Simulation summary

vdW-DF-cx gives a neutral native B interstitial (B$_{\mathrm{i}}$) in La$_{2}$Pd$_{6}$B (No. 164) (27-atom host supercell, chemical potentials taken from the elemental phases) (remark: doubtful: it includes the strain energy of another functional's geometry) a ΔE$_{f}$ of 1.0 eV.

DFT-PBEsol predicts that a neutral In vacancy (next to 2 P and 2 Sb) in In2PSb (Ima2) (32-atom cell, from the pure elements) has a ΔE$_{f}$ of 2.3 eV.

DFT-HSE06 predicts that a neutral Al-on-Pt antisite in Rh2PtAl (I-4m2) (32-atom cell, from the pure elements) (remark: doubtful: it includes the strain energy of another functional's geometry) has a ΔE$_{f}$ of -1.5 eV.

PET-MAD-S 1.6 (machine-learned potential) predicts that a neutral Pt vacancy (site 1 of 5) in Pt5SSe8Te (P3m1) (45-atom cell, from the pure elements) (remark: doubtful: it includes the strain energy of another functional's geometry) has a ΔE$_{f}$ of 3.5 eV.

DFT-PBEsol predicts that a neutral Mn monovacancy (V$_{\mathrm{Mn}}$) in orthorhombic MnNiGe (No. 62) (24-atom host supercell, chemical potentials taken from the elemental phases) has a ΔE$_{f}$ of 1.1 eV.

vdW-DF-C09 predicts that a neutral native Rh interstitial (Rh$_{\mathrm{i}}$) in Ba$_{6}$RhSb$_{2}$ (No. 157) (27-atom host supercell, chemical potentials taken from the elemental phases) (remark: doubtful: it includes the strain energy of another functional's geometry) has a ΔE$_{f}$ of -0.6 eV.

DFT-HSE06 predicts that a neutral O monovacancy (V$_{\mathrm{O}}$) (site 4 of 12) in CdGa$_{5}$Al$_{5}$O$_{16}$ (No. 8) (27-atom host supercell, chemical potentials taken from the elemental phases) has a ΔE$_{f}$ of 5.7 eV.

AM05 gives a neutral As monovacancy (V$_{\mathrm{As}}$) (4-fold site) in KMg$_{2}$Cd$_{2}$As$_{3}$ (No. 166) (32-atom host supercell, chemical potentials taken from the elemental phases) (remark: doubtful: it includes the strain energy of another functional's geometry) a ΔE$_{f}$ of 2.1 eV.